r2SCAN+rVV10 predicts that triclinic C14H7Cl2FN2O3 (space group P-1) has an electron effective mass m* of 5.50 m_e.
DFT-r2SCAN gives hexagonal MnCoGe (space group P-62m) a magnitude of the Co quadrupole coupling constant of 40.2 MHz and a highest ν_NQR(Co) of 8.25 MHz.